{"compound": "CuAg3Au12", "space_group": "P4/mmm", "system": "neutral Cu_Ag defect (site 1 of 2), 32 atoms per supercell, pure elements as reference", "method": "PET-OMAD-S (machine-learned potential)", "ΔE_f [eV]": 0.13}
{"compound": "GaZn2Ag8", "space_group": "C2/m", "method": "DFT-r2SCAN", "DOS within ~0.4 eV of E_F [states/eV per atom]": 0.262}